crystal, symmetry, case, functional, result
BiPd2F11, I4/mcm, -, r2SCAN meta-GGA, electronic band gap at the r2SCAN level without SOC 1.20 eV
Pd₁₄SnSb, P4/mmm, -, r2SCAN meta-GGA, free-carrier plasma energy without interband screening 4.21 eV; localised surface plasmon Q factor (−ε_1/ε_2) for 633 nm light 0.50; solar-weighted absorptance of an optically thick sample 32 %; visible transmittance T_vis at a film thickness of 10 nm 25 %; width of the photon-energy range with hyperbolic dispersion 0.00 eV; mean imaginary dielectric constant ε₂ due to interband transitions at wavelengths of 800 to 2500 nm 45
LaNiIrSnP, P4/nmm, Mössbauer hyperfine parameters of 193Ir, r2SCAN meta-GGA, Ir isomer shift relative to Ir metal -0.91 mm/s
CuAm2(SO4)2(TeO3)2, P-1, -, r2SCAN meta-GGA, volume 14.1 Å^3/atom
Na₃Fe(SO₄)₃, R-3, -, r2SCAN+U shifted to the HSE06 gap, "energy at which direct absorption first reaches 1 per micrometre 3.77 eV; calculated blueshift of the absorption onset from the bandgap 0.25 eV; energy at which direct absorption first reaches 10 per micrometre 4.06 eV; linear absorption coefficient (direct transitions, 589 nm) 0.00 per μm; theoretical maximum power conversion efficiency of a 0.5 μm thick solar cell from direct absorption 0.4 %"
ScHf2B6, P6/mmm, -, r2SCAN meta-GGA, avg. Bader charge (Sc) 1.57 e; avg. Bader charge (Hf) 1.70 e; avg. Bader charge (B) -0.83 e
Sr2AgAu4Ga3, P-4m2, -, r2SCAN meta-GGA, formation energy per atom -0.58 eV per atom
EuAgMo₂O₈, I-4, -, r2SCAN meta-GGA, n(Mo 4d) per atom summed over filled states 3.4; occupied Mo 4d band center relative to the valence band maximum -4.68 eV; n(O 2p) per atom summed over filled states 4.7; occupied O 2p band center relative to the valence band maximum -3.02 eV
Zr6RhIn2, P-62m, -, r2SCAN meta-GGA, real permittivity ε′ at 633 nm 1.1; imaginary dielectric function ε_2(633 nm) 20
V₅RhGa₂, P-4m2, -, r2SCAN meta-GGA, compression modulus 199 GPa
Y₃Ni₂Si₃, Cmcm, -, r2SCAN meta-GGA, spectral position of the reflectivity minimum 440 nm; reflectivity at the dip 41 %
Ca₂PdRuO₆, C2/m, -, r2SCAN meta-GGA, compression modulus 167 GPa
Ba₂PdSe, Cmcm, -, r2SCAN+rVV10, n(Ba 5p) per atom summed over filled states 6.0; normalized first moment of the occupied Ba 5p projected density of states about E_F -13.92 eV; n(Pd 4d) per atom summed over filled states 9.7; normalized first moment of the occupied Pd 4d projected density of states about E_F -2.28 eV; n(Se 4p) per atom summed over filled states 5.4; normalized first moment of the occupied Se 4p projected density of states about E_F -3.16 eV
Ba₃Pt₇Ag₂, R-3m, -, r2SCAN meta-GGA, modulus of elasticity in shear 42.0 GPa; Young's modulus E 113 GPa; Poisson's ratio (μ) 0.34; D_calc 13.3 g/cm³; bulk modulus B 118 GPa; A_U 0.15
NbS, I4₁md, -, r2SCAN meta-GGA, real permittivity ε′ at 633 nm 6.7; imaginary dielectric function ε_2(633 nm) 15
Ti₂PdC, R3m, -, r2SCAN meta-GGA, n(Ti 3d) per atom summed over filled states 2.8; normalized first moment of the occupied Ti 3d projected density of states about E_F -2.59 eV; n(Pd 4d) per atom summed over filled states 9.3; normalized first moment of the occupied Pd 4d projected density of states about E_F -3.43 eV; n(C 2p) per atom summed over filled states 3.3; normalized first moment of the occupied C 2p projected density of states about E_F -3.69 eV
Na₂LiSb, P6₃/mmc, -, r2SCAN+rVV10, effective mass of electrons 0.20 m0
BaAsSe₂, C2, -, r2SCAN+rVV10, n(Ba 5p) per atom summed over filled states 6.0; occupied Ba 5p band center relative to the valence band maximum -12.69 eV; n(As 4s) per atom summed over filled states 1.8; occupied As 4s band center relative to the valence band maximum -10.32 eV; n(As 4p) per atom summed over filled states 3.1; n(Se 4p) per atom summed over filled states 4.8
KSrHgI₅, C2/c, -, r2SCAN+rVV10, average QTAIM atomic volume of K 25.0 Å³; average QTAIM atomic volume of Sr 20.6 Å³; average QTAIM atomic volume of Hg 28.4 Å³; average QTAIM atomic volume of I 56.2 Å³
K₈Co₃O₈, C2/m, -, HSE06 hybrid DFT, calculated bandgap energy 3.09 eV
CeAuBr₆, C2/m, -, r2SCAN+rVV10, antiferromagnetic transition temperature 32 K; T_ord (mean field) 47 K; T_CW -34 K; spin wave (SW) bandwidth W_SW 28 meV
CaMnNiAs₂, I-4m2, -, r2SCAN meta-GGA, interband ε_2 at 3 eV 9.7; interband ε_2 at 5 eV 7.5
Ti8Se3, C2/m, -, r2SCAN meta-GGA, "plasma frequency 0.88 eV; RMS Fermi velocity 0.87 ×10⁵ m/s; interconnect figure of merit ρλ 61.1 ×10⁻¹⁶ Ω m²; ħω_p,min 0.65 eV; largest principal plasma frequency 1.13 eV; resistivity × MFP along the best axis 39.7 ×10⁻¹⁶ Ω m²"
BaAgIn2Sn, Imm2, -, r2SCAN meta-GGA, average QTAIM atomic volume of Ba 29.2 Å³; average QTAIM atomic volume of Ag 25.9 Å³; average QTAIM atomic volume of In 27.6 Å³; average QTAIM atomic volume of Sn 32.4 Å³